DFT results

| Compound | Space group | Theory | Remark | Result |
|---|---|---|---|---|
| cinnabar-type mercury monoxide | - | PBEsol0 | - | calculated lowest direct band-gap energy E_dir 3.055 eV |
| BaCa2LaIr | P4/mmm | MS-B86bl | doubtful: it includes the strain energy of another functional's geometry | formation energy from the elements -0.2 eV atom⁻¹ |